r2SCAN gives HfTaGaC (space group P3̄m1, No. 164) a V/N of 15.1 Å^3/atom.
HSE06 predicts that inverse perovskite Sc₃InN (P = 1.5 GPa) has a computed bandgap of 0.00 eV.
PBEsol gives Zn2Cd2SSeTe2 (space group Amm2) (-0.8% biaxial strain in the (001) plane) a longest S–X distance (X = first-shell neighbor) of 2.547 Å and an out-of-plane strain normal to (001) of 1.020 %.
r2SCAN+rVV10 predicts that ZrCrAs (space group Pnma, No. 62) (lattice parameters set to ZrCrP values) has a D(E) averaged from about 0.4 eV below to about 0.4 eV above EF of 0.397 states/eV per atom and a maximum spin magnetic moment on a single atom of 2.672 μ_B.
PBE0 predicts that CaLa₂Nb₂O₉ (space group I4/mmm, No. 139) has a computed bandgap of 3.79 eV.
PBEsol predicts that NaLi₂CrO₄ (space group I4̄2m, No. 121) has a D(E) averaged from about 0.2 eV below to about 0.2 eV above EF of 0.527 states/eV per atom, a spin polarisation near the Fermi level of 100 % and a maximum spin magnetic moment on a single atom of 0.905 μ_B.
r2SCAN gives Ba2PbZr2O7 (space group I4/mmm) (at 10 GPa) a V/N of 14.9 Å^3/atom.
r2SCAN gives Na3AsS4 (space group I-42m) a formation energy of -0.87 eV/atom.
PET-MAD-S 1.6 (machine-learned potential) predicts that Cd₂SnSe₃S (space group Cm, No. 8) has a V/N of 29.1 Å^3/atom.
N12 gives ZnInPTe (space group R3m, No. 160) a formation energy of -0.28 eV/atom.
r2SCAN predicts that Ir₇Pd₂ (space group P3̄1m, No. 162) (lattice parameters set to Ir₇Ni₂ values) has a D(E) averaged from about 0.2 eV below to about 0.2 eV above EF of 1.011 states/eV per atom.
PBEsol gives V₄Ga₂GeC (space group P3̄m1, No. 164) a V/N of 12.9 Å^3/atom.
r2SCAN gives SrPdNiGa₅ (space group Imm2, No. 44) (remark: doubtful: it includes the strain energy of another functional's geometry) a formation energy of -0.51 eV/atom.
CHGNet 0.3.0 (machine-learned potential) predicts that BaMoV₂O₈ (space group P3̄m1, No. 164) has a C44 of 7.83 GPa, a Hill-averaged Poisson ratio of 0.394, a polycrystalline longitudinal elastic wave velocity vl of 3.918 km/s, a shear sound speed (polycrystalline) of 1.640 km/s and a ΘD (elastic) of 214.7 K.
HSE06 gives WNb₂Mo₄ (space group R3m, No. 160) a formation energy of 0.38 eV/atom.
LDA gives URh₂Si₂ (space group Fmmm, No. 69) (remark: doubtful: it includes the strain energy of another functional's geometry) a formation energy of -0.77 eV/atom.